DFT results

Within HSEsol, CsRb3Te2 (space group P-4m2) is found to have a calculated E_g^dir of 2.620 eV, a hole effective mass m_h* harmonically averaged over directions of 1.897 m0, a polycrystalline shear modulus in the Voigt-Reuss-Hill approximation of 5.33 GPa, a polycrystalline Young's modulus (Hill) of 14.04 GPa, a single-crystal elastic constant C11 of 19.77 GPa and a single-crystal elastic constant C12 of 9.74 GPa.
Within DFT-PBEsol, Sr2AlNbO6 (space group Fm-3m) (+4.5% uniaxial strain along [111], other dimensions held) is found to have a calculated E_g^dir of 2.874 eV.
Within DFT (r2SCAN), Co2NiPtZr8 (space group P422, no. 89) is found to have a D_calc of 8.119 g cm⁻³, a ⟨d_NN⟩ of 2.715 Å, a cell parameter a of 6.446 Å, a unit-cell edge length c of 5.422 Å and an average Pt-site bond length (10 nearest neighbors) of 2.784 Å.
Sr2PtO4 (space group Cmmm) was studied in DFT-PBEsol, where its hole effective mass m_h* harmonically averaged over directions equals 1.407 m0, its polycrystalline shear modulus in the Voigt-Reuss-Hill approximation equals 44.14 GPa, its polycrystalline Young's modulus (Hill) equals 115.2 GPa, its ν (Hill average) equals 0.304 and its polycrystalline P-wave velocity equals 5.034 km s⁻¹.
Within DD-RSH-CAM, AlCl6Cs2K (space group Fm-3m, no. 225) is found to have a calculated energy band gap of 8.1 eV.
Within DFT (LDA), As3GaIn3Sb (space group Amm2, no. 38) is found to have an E_f of -0.2 eV atom⁻¹.
Co2Ni3Ag (space group P4/mmm) (+1.5% biaxial strain in the (001) plane) was studied in r2SCAN+SOC, where its net spin moment equals 1.0 μ_B/atom.
Within rVV10, OSn (space group Pmn2_1, no. 31) (strained +2.25% in shear between [100] and [010]) (remark: without LO-TO splitting) is found to have a highest Γ-point phonon frequency of 459 1/cm.
AlCTi2Y (space group P4/mmm, no. 123) was studied in hybrid DFT (HSE06), where its DOS within ~0.4 eV of E_F equals 0.540 states/eV per atom.
C2Ge2La2PbSiW4 (space group I4mm, no. 107) was studied in HISS, where its calculated energy band gap equals 0.0 eV.
LiPtZn (space group I4mm, no. 107) was studied in HISS, where its calculated energy band gap equals 0.0 eV.
Within DFT (r2SCAN), CuIr2 (space group P-3m1, no. 164) is found to have a mean atomic volume of 13 Å³ per atom.